Simulation summary

WC gives Fe₆GaCd (space group P4/mmm) (on the lattice of Fe6GaIn) a calculated band gap of 0.00 eV.
PET-OMat-S (machine-learned potential) predicts that Mg₃NbN₃ (space group Cmcm) has a shear modulus (Hill average) of 49.50 GPa, a Young's modulus (Hill average) of 128.5 GPa, a Poisson's ratio (Hill average) of 0.298, a longitudinal speed of sound in a polycrystal of 6.806 km/s, a transverse speed of sound in a polycrystal of 3.652 km/s and an elastic Debye temperature of 512.6 K.
PET-OMat-S (machine-learned potential) gives ordered Si₀.₅Ge₀.₅ (space group P6₃mc) a volume of 22.0 Å³ per atom.
DFT (PBEsol) predicts that PbZn₆Te₇ (space group R3m) has a volume of 30.0 Å³ per atom.